Calculated properties

compound  symmetry  system  functional  remark  lowest optical phonon at the zone centre (negative if imaginary) [cm⁻¹]
Ge3Si3N8  R3  -  PBE  -  172.1
Sn4C3Ge  P-43m  -  r²SCAN  -  97.44
Ga3InAs2Sb2  Cmm2  +2% biaxial strain in the (001) plane, other dimensions held  PBE  -  52.89
HfZr3O8  R-3m  -  MACE-MPA-0 (machine-learned potential)  -  77.16
Al3Co  Pm-3m  -1.5% uniaxial strain along [111]  r²SCAN  -  157.1
MoW  Cmme  +0.8% biaxial strain in the (001) plane  SevenNet-0 (machine-learned potential)  -  59.96
Ge3Si5  Amm2  -2% biaxial strain in the (100) plane  Tersoff (force field)  -  121.8
iron selenide (FeSe)  -  isolated sheet, -2% uniaxial strain along a shortest lattice vector  LDA  doubtful  139.1
BiAgK2Sb2  P-4m2  -  RPBE  -  40.43
MoWS2Se2  P-6m2  -3.6% biaxial strain in the (0001) plane  GFN1-xTB (tight binding)  doubtful: it relaxed to a cell whose proportions differ from the given one's by over 8%  23.92
Mo3Ta3N4  P4mm  -  SevenNet-0 (machine-learned potential)  -  32.67
BiK4AsCl12  R-3m  -  MACE-MPA-0 (machine-learned potential)  -  -48.63